DFT results

PBEsol on HSE06 geometries gives a defect pair of an O vacancy defect and Al at the Hf position (VO–AlHf) in HfO2 (space group Pca2_1) (charge 0, spin 1/2, on the O site with 4 Hf at a mean 2.18 Å, about C1 symmetry, nucleus: Hf with 6 O at 2.03 to 2.21 Å, with the most spin) (remark: the electron may be partly the host's own) a net spin within the atom's Voronoi cell of 0.273 electrons.

hybrid DFT (HSE06) gives Au at the Zr position (AuZr) in monoclinic ZrO2 (space group P2_1/c) (charge +2, spin 1/2, about C1 symmetry, nucleus: Au with 6 O at 1.96 to 2.07 Å, part of the defect, 2.89 Å from the atom with the most spin) a net spin within the atom's Voronoi cell of -0.003 electrons, a PAW-sphere s spin population of the atom of -0.001 electrons, a Np↑ − Np↓ in the atom's PAW sphere of -0.002 electrons and a Nd↑ − Nd↓ in the atom's PAW sphere of -0.002 electrons.

PBEsol on HSE06 geometries predicts that a defect pair of vanadium at the Si position and F at the C position in 4H-SiC (4H polytype, charge +2, spin 1, on the hexagonal site of C and the quasi-cubic site of Si, about C1 symmetry, nucleus: Si with 4 C at 1.85 to 1.91 Å, 3.1 Å from the atom with the most spin, mean of 2 alike) has a net spin within the atom's Voronoi cell of 0.011 electrons.

r2SCAN on HSE06 geometries gives Au at the Ti position (AuTi) in antiferrodistortive SrTiO3 (charge -2, spin 1/2, about C1 symmetry, nucleus: Ti with 6 O at 1.84 to 2.09 Å, 3.92 Å from the atom with the most spin) (remark: this charge is never the stable one; some of the distortion may be the host's own) a net spin within the atom's Voronoi cell of 0.025 electrons.

DD-PBE0 on HSE06 geometries predicts that a defect pair of an In vacancy defect and Se at the P position (VIn–SeP) in zinc blende InP (space group F-43m) (charge -1, spin 1/2, about Cs symmetry, nucleus: P with 4 In at 2.56 to 2.58 Å, 4.06 Å from the atom with the most spin, mean of 2 alike) has a net spin within the atom's Voronoi cell of 0.045 electrons.

DD-PBE0 on HSE06 geometries predicts that F on O's site next to Zr on La's site in hexagonal La2O3 (space group P-3m1) (charge +1, spin 1/2, on the O site with 6 La at a mean 2.73 Å, about C1 symmetry, nucleus: La with 7 O at 2.31 to 2.80 Å, 3.73 Å from the atom with the most spin) has a net spin within the atom's Voronoi cell of 0.008 electrons.

r2SCAN on HSE06 geometries gives Tc at the Si position (TcSi) in α-quartz SiO2 (space group P3_221) (charge 0, spin 1/2, about C2 symmetry, nucleus: Tc with 4 O at 1.85 to 1.86 Å, part of the defect and with the most spin) (remark: the ground state is unsure) a net spin within the atom's Voronoi cell of 0.744 electrons.

r2SCAN on HSE06 geometries predicts that a substitutional Au atom (AuGe) in diamond-cubic Ge (space group Fd-3m) (at the measured lattice, charge -2, spin 1/2, about Cs symmetry, nucleus: Ge with 4 Ge at 2.43 to 2.46 Å, 6.12 Å from the atom with the most spin) (remark: sensitive to the k-mesh) has a net spin within the atom's Voronoi cell of 0.016 electrons.